Simulation summary

## In3GaSe4 (R3m, no. 160), uniaxial strain ε = -1.6% along [11-20]
r²SCAN+D3(BJ) results
minimum optical phonon frequency ω_min at the Γ point (imaginary modes negative): 16.38 cm^-1

## CdI2-type SiS2 (P-3m1)
r²SCAN+D3(BJ) results
minimum optical phonon frequency ω_min at the Γ point (imaginary modes negative): 241.5 cm^-1